Simulation summary

HSE06 hybrid DFT predicts that the (001) surface of rossite CaV2O6·4H2O (terminated by H over H and O, from the bulk band edges) has an ionization potential of 9.5 eV.
r2SCAN meta-GGA predicts that the (001) surface of double perovskite NbInCa2O6 (terminated by 2 O over InNb, from the bulk band edges) has an ionization potential of 6.6 eV.
HSE06 hybrid DFT gives the (100) surface of Mg(NO3)2·2H2O (#14) (terminated by O over H, from the bulk band edges) an ionization potential of 8.4 eV.
r2SCAN meta-GGA gives the (100) surface of Ag3FeF8 (P1) (ending in Ag over 4 F, from the bulk band edges) an ionization potential of 7.2 eV.
HSE06 hybrid DFT gives the (10-10) surface of Bi2BaO6 (#162) (terminated by half a layer of BaO2 over Bi, from the bulk band edges) an ionization potential of 7.5 eV.
r2SCAN meta-GGA predicts that the (102) surface of chalcopyrite GaCuSe2 (#122) (terminated by GaCuSe2 over GaCuSe2, from the bulk band edges) has an ionization potential of 5.0 eV.
r2SCAN meta-GGA predicts that the (100) surface of rock-salt CaO (#225) (terminated by CaO over CaO, from the bulk band edges) has an ionization potential of 4.4 eV.
r²SCAN+U predicts that the (001) surface of Mn2LiO4 (#12) (terminated by half a layer of Mn over Li, from the bulk band edges) has an ionization potential of 3.8 eV.
r2SCAN meta-GGA gives the (11-20) surface of wurtzite GaP (#186) (terminated by GaP over GaP, from the bulk band edges) an ionization potential of 5.3 eV. As measured, GaP (F-43m) has an ionisation energy of 6.05 eV.
r²SCAN+rVV10 gives the (001) surface of Sb3AsTe6 (#11) (terminated by Te over Sb, Te and Sb, from the bulk band edges) an ionization potential of 4.7 eV.
r2SCAN meta-GGA gives the (111) surface of U2PdS4 (#43) (terminated by half a layer of U over PdS, from the bulk band edges) an ionization potential of 3.7 eV.
HSE06 hybrid DFT gives the (210) surface of LaSr3P3 (#198) (terminated by 2 Sr over P, from the bulk band edges) an ionization potential of 3.3 eV.
r2SCAN meta-GGA gives the (11-2) surface of BaMg2Si2O7 (C2/c) (ending in Ba over BaO and 4 O, from the bulk band edges) an ionization potential of 6.3 eV.
HSE06 hybrid DFT predicts that the (010) surface of Ti2SrO5 (#63) (terminated by 2 O over Sr, from the bulk band edges) has an ionization potential of 6.8 eV.
HSE06 hybrid DFT gives the (101) surface of BaMg2F6 (P4/mmm) (ending in half a plane of F over F and MgF, from the bulk band edges) an ionization potential of 9.7 eV.
r2SCAN meta-GGA gives the (130) surface of NbBa2F8 (#8) (terminated by F over F, from the bulk band edges) an ionization potential of 4.5 eV.
HSE06 hybrid DFT gives the (103) surface of La3Ta2N5Se2 (I4/mmm) (ending in half a plane of La over Se, from the bulk band edges) an ionization potential of 5.0 eV.
r2SCAN meta-GGA gives the (001) surface of Na2NbO2(AsO4) (C2/c) (ending in half a plane of Na over O, from the bulk band edges) an ionization potential of 7.3 eV.
HSE06 hybrid DFT predicts that the (110) surface of In3(PO4)2 (I-43d) (ending in half a plane of O over O (out of PO3), half a plane of In2P2O4, PO2 (out of PO3), half a plane of O and In4O2, from the bulk band edges) has an ionization potential of 8.1 eV.
r²SCAN+rVV10 predicts that the (10-13) surface of InGeS3 (#162) (terminated by S over S, Ge (out of GeS), S (out of GeS), In, S and S, from the bulk band edges) has an ionization potential of 6.3 eV.
r²SCAN+rVV10 predicts that the (010) surface of Ba2ErCl7 (P21/c) (ending in Ba over Cl and Cl, from the bulk band edges) (remark: 4f levels left out) has an ionization potential of 6.5 eV.
r2SCAN meta-GGA gives the (11-1) surface of CrInO4F (#12) (terminated by O (out of CrO) over Cr (out of CrO) and 2 O, from the bulk band edges) an ionization potential of 9.2 eV.
r2SCAN meta-GGA gives the (100) surface of Ca5Si2O11C (#14) (terminated by O over C, from the bulk band edges) an ionization potential of 6.7 eV.
r2SCAN meta-GGA predicts that the (101) surface of GaCu2BSe4 (#82) (terminated by Se over B, Se and Ga, from the bulk band edges) has an ionization potential of 5.3 eV.